formula & space group & case & theory & remark & mean carrier speed at the Fermi energy [10⁵ m/s] \\
\hline
copper gallium oxide & P3m1, #156 & 6 GPa & DFT-PBE & - & 1.125 \\
CsCl-type CdAg & - & in the unit cell of MgAg & LAK & doubtful & 15.03 \\
zirconium mononitride & P6$_{3}$/mmc, #194 & +1% [0001] uniaxial strain, lateral dimensions fixed & DFT-PBEsol & doubtful & 4.734 \\
BiAlPAs & Pmm2, #25 & - & DFT-PBE & - & 5.268 \\
HfZrN$_{2}$ & P$\bar{6}$m2, #187 & -2.25% [1$\bar{1}$00] uniaxial strain, lateral dimensions fixed & DFT-PBEsol & doubtful & 4.922 \\
B2 HfCo & - & - & DFT-PBEsol & not the ground state & 3.613 \\
VNbCB & R3m, #160 & - & BLYP & - & 3.581 \\
TiNbN$_{2}$ & P4/mmm, #123 & - & DFT-r2SCAN & doubtful & 7.852 \\